Within rev-vdW-DF2//r²SCAN+rVV10, the reaction Cu(dmap)2 → C10H23CuN2O2* + H* (by C-H scission, with the H going to the surface's N; Cu(dmap)2 = bis(1-dimethylamino-2-propoxo)copper) on bare TiN(100) (1.78 nm² cell) (remark: r2SCAN+rVV10 missed its lab check on barriers; the adsorbed molecule has a nearly broken bond) is found to have an activation barrier relative to the adsorbed state of 1.40 eV.